Calculated properties

BeCdSn₂As₄ in No. 82 | DFT-r2SCAN | formation energy: -0.21 eV/atom
ZnHfN₂ in No. 122 | MS0 | formation energy: -0.96 eV/atom
YSc₃Al₂N₆ in No. 10 | DFT-HSE06 | formation energy: -1.58 eV/atom
Ca4PCl5 in C2/m | DFT-PBEsol | formation energy: -2.19 eV/atom
MgZn₂Se₃ in No. 164 | MACE-MPA-0 (machine-learned potential) | formation energy: -0.69 eV/atom
Ca₂BiSbO₆ in No. 146 | DFT (LDA) (remark: doubtful: it includes the strain energy of another functional's geometry) | formation energy: -2.45 eV/atom
Hf₃ZrMo₂N₆ in No. 187 | DFT (LDA) (remark: doubtful: it includes the strain energy of another functional's geometry) | formation energy: -1.76 eV/atom
Rh5Zn in Cmmm | r2SCAN+SOC | formation energy: -0.08 eV/atom
Mg4Cd2TeSe5 in P1 | PBEsol+D3 (remark: doubtful: it includes the strain energy of another functional's geometry) | formation energy: -0.92 eV/atom
TaNbMo in No. 139 | DFT-HSE06 | formation energy: -0.07 eV/atom
calcium metavanadate (CaV₂O₆) in No. 12 | DFT-r2SCAN | formation energy: -2.79 eV/atom; vs experiment: formation enthalpy -2335.5 kJ/mol (298 K)
Ag3Sn in P63/mmc | PET-OMat-S (machine-learned potential) | formation energy: -0.02 eV/atom; vs experiment: Ag3Sn (Pmmn): formation enthalpy -16.8 kJ/mol (298 K)
InB₄N₃P₂ in No. 44 | PET-MAD-S 1.6 (machine-learned potential) | formation energy: 0.02 eV/atom
B4NP3 in P3m1 | DFT-r2SCAN | formation energy: -0.30 eV/atom
Sc2Se3 in R-3c | DFT-PBEsol | formation energy: -1.68 eV/atom
MgHgSn₂As₃P in No. 1 | DFT-PBEsol | formation energy: -0.14 eV/atom